{"compound": "bare Rh(111) surface", "system": "surface Rh atom (bonded to 9 Rh, and to Si of the adsorbate; 0.1 Å above the adsorbate-free surface's top heavy atom) beside the adsorbed product of the step SiCl4 → SiCl3* + Cl*, 1.01 nm⁻² coverage", "method": "r2SCAN+rVV10", "remark": "the product may have lower forms", "lower end of the Rh–Rh bond-length range [angstrom]": 2.65, "Rh-Rh bond length (max) [angstrom]": 2.72, "rhodium–silicon bond distance to the adsorbate [angstrom]": 2.22}